First-principles data

InP3O9 in Cc, monoclinic by HSE06 hybrid DFT -> lattice thermal conductivity along a at 300 K by the Boltzmann equation in HSE06 1.47 W/(m K), lattice thermal conductivity along b at 300 K by the Boltzmann equation in HSE06 1.26 W/(m K), lattice thermal conductivity along c at 300 K by the Boltzmann equation in HSE06 1.49 W/(m K), free path beyond which half of the heat is carried at 300 K by the Boltzmann equation in HSE06 15.5 nm, mean lattice thermal conductivity with one isotope of each element at 300 K by the Boltzmann equation in HSE06 1.34 W/(m K), share of the heat-carrying phonons' scattering that is by four-phonon collisions at 300 K by the Boltzmann equation in HSE06 38.1 %
Sc4Ti3O12 in P-1, triclinic by HSE06 hybrid DFT -> lattice thermal conductivity along a at 300 K by the Boltzmann equation in HSE06 3.32 W/(m K), lattice thermal conductivity along b at 300 K by the Boltzmann equation in HSE06 3.07 W/(m K), lattice thermal conductivity along c at 300 K by the Boltzmann equation in HSE06 2.84 W/(m K), free path beyond which half of the heat is carried at 300 K by the Boltzmann equation in HSE06 19.6 nm, mean lattice thermal conductivity with one isotope of each element at 300 K by the Boltzmann equation in HSE06 3.15 W/(m K), share of the heat-carrying phonons' scattering that is by four-phonon collisions at 300 K by the Boltzmann equation in HSE06 12.3 %